DFT results

an isolated pair of neutral Li and Xe atoms, lowest electronic state found, relative to the separate atoms by scalar-relativistic PBE0 (remark: not checked against measurements) => energy relative to the separated atoms at R = 2.4 Å 0.455 eV, energy relative to the separated atoms at R = 2.6 Å 0.265 eV, energy relative to the separated atoms at R = 2.8 Å 0.166 eV, energy relative to the separated atoms at R = 3 Å 0.110 eV, energy relative to the separated atoms at R = 3.25 Å 0.066 eV, energy relative to the separated atoms at R = 3.5 Å 0.039 eV
Na on free-standing graphene with an O_4 divacancy (O substituting rim carbons), where it lands by r2SCAN+rVV10 (remark: this method missed its lab check) => distance from the sheet's mid-plane 1.28 Å